rev-vdW-DF2 predicts that atomic Cl adsorbed on Si-terminated tetragonal WSi2(112) precovered with 2.4 O per nm² (1.24 nm² cell) (remark: this method missed its lab check on clean surfaces; the surface itself rearranges; the layer has a lower arrangement that the search missed) has an adsorption energy (negative if bound) of -3.88 eV and a change in adsorption energy from the clean surface (positive if weaker) of -0.07 eV.
RPBE//rev-vdW-DF2 gives Al(CH₃)₃ adsorbed on Al-terminated Al₃Ta(110) precovered with 7.2 Br per nm² (cell cross-section 1.4 nm^2) (remark: the same calculation in rev-vdW-DF2 missed its lab check on clean surfaces; the surface itself rearranges; the layer rearranges into a lower form than its reference; the layer has a lower arrangement that the search missed; may include a further rebuilding of the surface) an adsorption energy (negative if bound) of 0.36 eV.
rev-vdW-DF2 gives Ni(CO)4 adsorbed on Ni/Si-terminated NiSi(111) precovered with 2.6 N(CH3)2 per nm² (1.16 nm² cell) (remark: this method missed its lab check on clean surfaces) an adsorption energy (negative if bound) of -0.32 eV.
vdW-DF2 predicts that aniline adsorbed on Cu(100), with half a layer of Cl in fourfold hollows (c(2×2)) (coverage 0.99 per nm², intact) (remark: not checked against measurements; the slab relaxes otherwise than in r2SCAN+rVV10) has an adsorption energy (negative if bound) of -0.74 eV.
r2SCAN+rVV10//rev-vdW-DF2 gives MoI₄ adsorbed on Si-terminated Mo₃Si(110) precovered with 5.9 I per nm² (cell cross-section 1.35 nm^2) (remark: the same calculation in rev-vdW-DF2 missed its lab check on clean surfaces) an adsorption energy (negative if bound) of -0.60 eV.
r2SCAN+rVV10//rev-vdW-DF2 predicts that RhH(CO)₄ on Rh(111) with 10.2 preadsorbed O atoms per nm² (cell cross-section 1.57 nm^2) (remark: the same calculation in rev-vdW-DF2 missed its lab check on clean surfaces; it may split as it lands; the slab's lower magnetic state isn't used) has an adsorption energy (negative if bound) of -2.41 eV.
ωB97M-V//r2SCAN+rVV10 predicts that Zr(NEtMe)4 adsorbed on bare GaN(10-10) (coverage 0.55 per nm², intact) (remark: not checked against measurements; partly dissociated, with a bond stretched by over 18%) has an adsorption energy (negative if bound) of -5.02 eV.
r2SCAN+rVV10//rev-vdW-DF2 gives Co(iPr-dad)2 adsorbed on Co/Si-terminated CoSi(100) precovered with 0.6 iPr-dad per nm² (1.56 nm² cell, iPr-dad: 1,4-diisopropyl-1,4-diazabutadiene) (remark: the same calculation in rev-vdW-DF2 missed its lab check on clean surfaces; the energy of spin polarization is rev-vdW-DF2's; the slab's lower magnetic state isn't used) an adsorption energy (negative if bound) of -1.44 eV and a change in adsorption energy from the clean surface (positive if weaker) of 0.68 eV.
r2SCAN+rVV10//rev-vdW-DF2 predicts that TaF₅ adsorbed on Si-terminated TaSi₂(10-12) precovered with 13.8 H per nm² (cell cross-section 1.53 nm^2) (remark: the same calculation in rev-vdW-DF2 missed its lab check on clean surfaces) has an adsorption energy (negative if bound) of -0.68 eV.
r2SCAN+rVV10 gives AlEt3 adsorbed on hydroxylated β-Ga2O3(010), with 5.8 terminal OH and 5.8 bridging OH per nm² (intact molecule, surface coverage 0.73 nm^-2) (remark: not checked against measurements; counts from the monomer, though the vapour can be largely dimers) an adsorption energy (negative if bound) of -1.79 eV.
rev-vdW-DF2//r2SCAN+rVV10 gives ZrCl4 adsorbed on α-cristobalite SiO2(101) with 4.9 Cl per nm² (coverage 0.61 per nm², intact) (remark: not checked against measurements) an adsorption energy (negative if bound) of -0.31 eV.
r2SCAN+rVV10//rev-vdW-DF2 gives AlH(CH3)Cl adsorbed on Al-terminated NiAl(100) (remark: the same calculation in rev-vdW-DF2 missed its lab check) an adsorption energy (negative if bound) of -2.78 eV and a formation energy (against Al(s), CH4(g), HCl(g) and H2(g)) of -2.72 eV.
r2SCAN+rVV10//rev-vdW-DF2 gives Ru(EtCp)(dmpd) adsorbed on Ru(10-15) precovered with 1.2 (EtCp) per nm² (1.69 nm² cell, dmpd: 2,4-dimethylpentadienyl) (remark: the same calculation in rev-vdW-DF2 missed its lab check on clean surfaces) an adsorption energy (negative if bound) of -4.27 eV and a change in adsorption energy from the clean surface (positive if weaker) of 0.43 eV.
optB88-vdW//rev-vdW-DF2 predicts that Hdmap adsorbed on Al/Cu-terminated η2-CuAl(001) (axes b < c < a) (Hdmap: 1-dimethylamino-2-propanol) (remark: the same calculation in rev-vdW-DF2 missed its lab check) has an adsorption energy (negative if bound) of -1.60 eV and a formation energy (against CH4(g), H2O(g), NH3(g) and H2(g)) of 2.88 eV.
optB88-vdW//rev-vdW-DF2 gives CH₄ adsorbed on the (010) surface of ScSi with mixed Sc/Si termination (lattice parameters c < a < b) (remark: the same calculation in rev-vdW-DF2 missed its lab check) an adsorption energy (negative if bound) of -0.29 eV.
ωB97M-V//r2SCAN+rVV10 predicts that EtOH adsorbed on Si(100)-(2×1), with one Br on each dimer atom (coverage 0.85 per nm², intact) (remark: not checked against measurements) has an adsorption energy (negative if bound) of -0.30 eV.
RPBE//rev-vdW-DF2 gives SiCl4 adsorbed on Ru/Si-terminated CsCl-type RuSi(110) precovered with 12.3 O per nm² (0.97 nm² cell) (remark: the same calculation in rev-vdW-DF2 missed its lab check on clean surfaces; the surface itself rearranges; the layer rearranges into a lower form than its reference; an adsorbed state may be short-lived; the layer has a lower arrangement that the search missed; the search may have missed a lower arrangement of the layer; may include a further rebuilding of the surface) an adsorption energy (negative if bound) of 0.30 eV and a change in adsorption energy from the clean surface (positive if weaker) of -0.10 eV.
optB88-vdW//rev-vdW-DF2 predicts that Ni-terminated δ-Ni₂Si(100) (axes b < a < c) precovered with 13.4 Si per nm² with adsorbed atomic Cl (cell cross-section 1.05 nm^2) (remark: the same calculation in rev-vdW-DF2 missed its lab check on clean surfaces; the surface itself rearranges) has an adsorption energy (negative if bound) of -3.82 eV and a change in adsorption energy from the clean surface (positive if weaker) of -0.31 eV.
RPBE//rev-vdW-DF2 predicts that AlH(CH₃)₂/Al₃Ti(110) (Al termination, CH₃ precoverage 8.6 nm⁻²) (cell cross-section 1.4 nm^2) (remark: the same calculation in rev-vdW-DF2 missed its lab check on clean surfaces; an adsorbed state may be short-lived; the layer has a lower arrangement that the search missed; the layer is metastable) has an adsorption energy (negative if bound) of 0.07 eV.
rev-vdW-DF2//r2SCAN+rVV10 gives MoCl₅ on clean GaAs(110) (intact molecule, surface coverage 0.74 nm^-2) (remark: the same calculation in r2SCAN+rVV10 missed its lab check; partly dissociated, with a bond stretched by over 18%) an adsorption energy (negative if bound) of -1.48 eV.
ωB97M-V//r2SCAN+rVV10 gives acetylacetone (enol) adsorbed on fluorinated wurtzite ZnO(0001), with 5.6 bridging F per nm² (intact molecule, surface coverage 0.92 nm^-2) (remark: not checked against measurements; the slab has an unscreened polarization field; a bond of the surface opens) an adsorption energy (negative if bound) of -1.74 eV.
vdW-DF2 gives C₂H₄ on the clean Ti-terminated TiN(111) surface (intact molecule, surface coverage 1.08 nm^-2) (remark: the same calculation in r2SCAN+rVV10 missed its lab check; at best metastable, as a reacted form is lower in r2SCAN+rVV10) an adsorption energy (negative if bound) of -1.80 eV.
RPBE//rev-vdW-DF2 gives CH3CH2CH2CH3 adsorbed on Al/Cu-terminated θ-CuAl2(101) (remark: the same calculation in rev-vdW-DF2 missed its lab check) an adsorption energy (negative if bound) of 0.18 eV and a formation energy (against CH4(g) and H2(g)) of 2.56 eV.
RPBE-D3//r2SCAN+rVV10 gives CH3F adsorbed on bare monoclinic HfO2(-111) (coverage 0.76 per nm², intact) (remark: not checked against measurements) an adsorption energy (negative if bound) of -0.51 eV.
ωB97M-V//r2SCAN+rVV10 predicts that acetylacetone (enol) adsorbed on hydroxylated tetragonal SrTiO3(001), SrO-ended, with 3.3 OH that bridge two Sr and 3.3 lattice OH per nm² (intact molecule, surface coverage 0.83 nm^-2) (remark: not checked against measurements; the real surface's reconstruction is left out; the surface is metastable, as it has a lower form; at best metastable, as a reacted form is lower in r2SCAN+rVV10; a bond of the surface opens) has an adsorption energy (negative if bound) of -1.40 eV.
RPBE-D3//r2SCAN+rVV10 predicts that ZnEt2 adsorbed on fluorinated α-Al2O3(1-102), with 8.2 terminal F and 8.2 bridging F per nm² (intact molecule, surface coverage 0.82 nm^-2) (remark: not checked against measurements; the surface is metastable, as it has a lower form; at best metastable, as a reacted form is lower in r2SCAN+rVV10) has an adsorption energy (negative if bound) of -0.38 eV.
rev-vdW-DF2//r2SCAN+rVV10 gives dicobalt hexacarbonyl tert-butylacetylene adsorbed on bare β-Si3N4(0001) (intact molecule, surface coverage 0.67 nm^-2) (remark: not checked against measurements; partly dissociated, with a bond stretched by over 18%; the surface is metastable, as it has a lower form; at best metastable, as a reacted form is lower in r2SCAN+rVV10; a bond of the surface opens) an adsorption energy (negative if bound) of -6.78 eV.
rev-vdW-DF2 gives Mo(CO)₆ on the Si-terminated tetragonal MoSi₂(112) surface at an initial Cl coverage of 6.1 atoms/nm² (cell cross-section 1.65 nm^2) (remark: this method missed its lab check on clean surfaces; the surface itself rearranges; the search may have missed a lower arrangement of the layer; may include a further rebuilding of the surface) an adsorption energy (negative if bound) of -0.50 eV.
vdW-DF2 gives MoO₂Cl₂/Au(111), clean surface (intact molecule, surface coverage 0.86 nm^-2) (remark: the same calculation in r2SCAN+rVV10 missed its lab check; the real surface's reconstruction is left out) an adsorption energy (negative if bound) of -0.43 eV.
RPBE-D3//r2SCAN+rVV10 gives OH adsorption on fluorinated monoclinic ZrO₂(001), bridging F coverage 7.5 nm⁻² (intact molecule, surface coverage 0.93 nm^-2) (remark: not checked against measurements) an adsorption energy (negative if bound) of -1.08 eV.
r2SCAN+rVV10//rev-vdW-DF2 gives SiH₃Cl/NbSi₂(10-12) (Si termination, CH₃ precoverage 7.8 nm⁻²) (cell cross-section 1.53 nm^2) (remark: the same calculation in rev-vdW-DF2 missed its lab check on clean surfaces; the surface itself rearranges; the layer rearranges into a higher form than its reference, and a lower one may exist; may include a further rebuilding of the surface) an adsorption energy (negative if bound) of -0.44 eV.
rev-vdW-DF2 predicts that HCHO adsorbed on Mo(110) precovered with 1.1 PhMe per nm² (cell cross-section 1.75 nm^2) (remark: this method missed its lab check on clean surfaces) has an adsorption energy (negative if bound) of -2.40 eV.